crystal & system & theory & remark & 2M_S at R = 0.8 Å \\
\hline
pair of neutral H and Sn atoms in vacuum & lowest electronic state found, spin-unrestricted & scalar-relativistic LDA & unlike r2SCAN's & 1 \\